Computed values

- amorphous SiO2 with 4.1 OH per nm², reaction O-H* + HfCp2Cl2 → O-Hf(C5H5)2Cl* + HCl (HfCp2Cl2 = dichlorobis(cyclopentadienyl)hafnium) at a full inhibitor layer of acetic acid (bound by AcOH + OH* → C2H3O2* + H2O; 3.4 per nm²), 1.45 nm² cell, gas at 10 Pa: transition-state theory on optB88-vdW//r2SCAN+rVV10 (remark: not checked against measurements; a spectator ligand has slipped on or left its metal; an unconfirmed saddle; one patch of a glass that a learned potential made; the slab has a lower form; with estimated vibrations) log10(r_net / s⁻¹) per site at 150 °C, competing reactions neglected -21.5, log10(r_net / s⁻¹) per site at 250 °C, competing reactions neglected -18.0, log10(r_net / s⁻¹) per site at 350 °C, competing reactions neglected -15.6